DFT results

Formula & Space group & Functional & Average volume per atom [Å3/atom] \\
\hline
TiHf$_{2}$SiGe & Pmc2$_{1}$, no. 26 & PET-OMat-S (machine-learned potential) & 17.7 \\
HfTiS$_{4}$ & C2/m, no. 12 & rev-vdW-DF2 & 20.4 \\
CrZn8 & I4/mmm & r2SCAN & 14.2 \\
Cu2InGaSe4 & I-4 & PBEsol & 24.2 \\
Pd$_{6}$LaTe$_{2}$ & I4mm, no. 107 & r2SCAN & 20.4 \\
La2Zr2BiSb & Fmm2 & vdW-DF-cx & 28.1 \\
PtTiZr$_{2}$S$_{8}$ & P2/m, no. 10 & MACE-MPA-0+D3(BJ) (machine-learned potential) & 20.4 \\
Hf3MnIr2 & P4/mmm & PBEsol & 16.4 \\
Ga$_{3}$Tl$_{2}$Mg$_{3}$ & C2/m, no. 12 & PBEsol & 21.2 \\
Pd$_{4}$InSb$_{3}$ & Imm2, no. 44 & MACE-MPA-0 (machine-learned potential) & 21.0 \\
Bi$_{2}$YLa & R$\bar{3}$m, no. 166 & r2SCAN & 34.2 \\
ZnLaAsN & R3m, no. 160 & PBEsol & 20.1 \\